crystal & space group & system & experiment & theory & remark & result \\
\hline
cesium platinum mercury bromide Cs$_2$PtHgBr$_6$ & I4/mmm & (100) surface plane, film thickness 3.9 Å & - & hybrid DFT (HSE06) & - & calculated bandgap 2.5 eV \\
Sc$_3$CuAl$_2$ intermetallic & - & slab model of the (101) surface, parent-cubic {310} orientation, thickness of about 12 Å, with replacement of the outermost aluminum by magnesium & - & DFT (r2SCAN) & - & mean density of states in a window of roughly ±0.2 eV centred on E$_F$ 0.788 states/eV per atom \\
CsK$_2$Au$_2$ intermetallic & Cmc2$_1$ & (100) surface plane, film thickness 5.1 Å & - & DFT-PBEsol & - & mean density of states in a window of roughly ±0.2 eV centred on E$_F$ 0.663 states/eV per atom \\
Pt$_3$Ag intermetallic & P-6m2 & V$_{Pt}^{×}$ center (next to 3 Ag and 9 Pt), 36-atom host supercell & - & hybrid DFT (HSE06) & - & mean density of states in a window of roughly ±0.4 eV centred on E$_F$ 0.708 states/eV per atom \\
In$_4$Sb$_2$Te$_9$ & C2/m & - & - & mBEEF & - & mean density of states in a window of roughly ±0.4 eV centred on E$_F$ 0.250 states/eV per atom \\
potassium lithium nickel fluoride K$_2$LiNiF$_6$ & Fm-3m & Cs$_{K}$ center, 1 of 6 replaced & - & DFT-PBEsol & doubtful & mean density of states in a window of roughly ±0.4 eV centred on E$_F$ 0.255 states/eV per atom; spin polarization near E$_F$ 82.76 %; total spin moment m$_s$ of the cell 3 μB \\
ordered Cs$_{0.6}$Li$_{0.4}$Br & Cm & S$_{Br}$ center (3-fold site), 1 of 15 replaced & - & DFT (r2SCAN) & - & unit-cell parameter a 7.458 Å; length of lattice vector b 25.39 Å; unit-cell edge length c 4.397 Å; average nearest-neighbor distance at the 3-coordinate dopant site 2.457 Å; change in average atomic volume -0.947 % \\
Ba$_2$SrAg$_6$ intermetallic & P6/mmm & - & - & PET-OMat-S (machine-learned potential) & - & B$_0$ 33 GPa \\
InGa2AlP4 & I-4 & Zn substituting for Al, 1 in 5 & - & SevenNet-0 (machine-learned potential) & - & substitution energy E$_{sub}$ 0.9 eV \\
GeLa$_2$Ni$_2$Si & P-6m2 & (11-20) surface plane, film thickness 8.1 Å & - & BEEF-vdW & - & mean density of states in a window of roughly ±0.2 eV centred on E$_F$ 1.141 states/eV per atom \\
V2CrMn & Fm-3m & (110) surface, 6.1 Å film & - & DFT (LDA) & - & mean density of states in a window of roughly ±0.2 eV centred on E$_F$ 1.335 states/eV per atom \\
Ta$_8$Pt intermetallic & Fmmm & (001) surface plane, film thickness 13.6 Å & - & HSE03 & - & mean density of states in a window of roughly ±0.2 eV centred on E$_F$ 0.843 states/eV per atom \\
Ga$_2$In$_2$Se$_5$Te & P1 & In$_{i}^{×}$ center, 30-atom simulation cell, with respect to the elemental phases & - & r2SCAN+rVV10 & doubtful: it includes the strain energy of another functional's geometry & ΔE$_f$ 0.8 eV \\
post-perovskite CaO$_3$Rh & - & - & - & DFT (r2SCAN) & - & cell volume per atom 11 A^3/atom \\
KIrF6 & R-3m & (11-20) surface, 7.6 Å film & - & hybrid DFT (HSE06) & - & calculated bandgap 2.0 eV \\
Cs2KIrH6 & Fm-3m & (110) surface, 12.4 Å film & - & hybrid DFT (HSE06) & - & E$_{vac}$ − E$_{VBM}$ 4.1 eV \\
ordered In$_{0.5}$Ga$_{0.5}$As & Cmmm & - & - & DFT (r2SCAN) & - & cell volume per atom 27 A^3/atom \\
Y4PdNi & C2/c & (001) surface, 5.1 Å film & - & DFT-PBEsol & - & mean density of states in a window of roughly ±0.2 eV centred on E$_F$ 1.116 states/eV per atom \\
manganese gold germanide MnAu$_{14}$Ge & Amm2 & Au$_{i}^{×}$ center, 32-atom host supercell & - & DFT (r2SCAN) & - & mean density of states in a window of roughly ±0.4 eV centred on E$_F$ 0.303 states/eV per atom; spin polarization near E$_F$ -2.62 %; total spin moment m$_s$ of the cell 8.662 μB; maximum spin magnetic moment on a single atom 4.313 μB \\
orthorhombic CuGeO$_3$ & - & P$_{Ge}$ center, 1 of 6 replaced & - & r2SCAN+rVV10 & not the ground state & unit-cell parameter a 8.219 Å; length of lattice vector b 2.929 Å; unit-cell edge length c 4.867 Å; average nearest-neighbor distance at the 4-coordinate dopant site 1.552 Å; change in average atomic volume 0.580 % \\
rhodium arsenide RhAs$_2$ & P2$_1$/c & (001) surface plane, film thickness 11.2 Å & bulk RhAs2 (P21/c): optical gap 1.15 eV (powder, 298 K, diffuse reflectance) & hybrid DFT (HSE06) & - & calculated bandgap 0.0 eV \\
yttrium gallium iodide YGaI$_4$ & C2/m & Y$_{Ga}^{×}$ center, 36-atom host supercell & - & r2SCAN+rVV10 & - & average outward displacement of the defect's nearest neighbors -0.169 Å; largest host-atom relaxation distance 0.226 Å \\
PdSnSe2 & R-3m & (11-20) surface, 7.9 Å film & - & hybrid DFT (HSE06) & - & electron work function 4.6 eV \\
Hf$_2$S$_4$Se$_2$Sn & P3m1 & Bi$_{S}$ center (site 4 of 4), 1 of 16 replaced & - & DFT-PBEsol & doubtful: it includes the strain energy of another functional's geometry & substitution energy E$_{sub}$ 3.1 eV \\